Computed values

the reaction NH3* → NH2* + H* on Ir(111) precovered with 1.9 (Cp) per nm², 1.61 nm² cell | r²SCAN+rVV10//rev-vdW-DF2 (remark: not checked against measurements; the layer rearranges into a lower form than its reference; the layer has a lower arrangement that the search missed) | ΔE_rxn (species adsorbed separately): 0.19 eV
Rh(CO)* → Rh* + CO* on the Rh(100) surface | r²SCAN+rVV10//rev-vdW-DF2 (remark: this method puts whole depositions too far uphill) | ΔE_rxn (species adsorbed separately): -0.09 eV
H2O(a) + O(a) → 2 OH(a) step on the HfN(100) slab with both Hf and N in the terminating layer | RPBE//rev-vdW-DF2 (remark: not checked against measurements) | ΔE_rxn (species adsorbed separately): -1.48 eV
AlH2I* → AlHI* + H* on the Al-terminated Ni2Al3(10-11) surface | r²SCAN+rVV10//rev-vdW-DF2 (remark: this method puts whole depositions too far uphill) | ΔE_rxn (species adsorbed separately): 0.03 eV
transfer of a N(CH3)2 ligand from adsorbed Al(N(CH3)2)2(Cp) to the Al-terminated NiAl(100) surface, leaving Al(N(CH3)2)(Cp)* | RPBE//rev-vdW-DF2 (remark: this method puts whole depositions too far uphill; an adsorbate's ring lies on the surface, and has nearly left its metal) | ΔE_rxn (species adsorbed separately): -0.26 eV
reaction hfac* → CF2C(O)CHC(CF3)O* + F* on Al/Cu-terminated η2-CuAl(001) (axes b < c < a), hfac: hexafluoroacetylacetonate | RPBE//rev-vdW-DF2 (remark: not checked against measurements) | ΔE_rxn (species adsorbed separately): -2.03 eV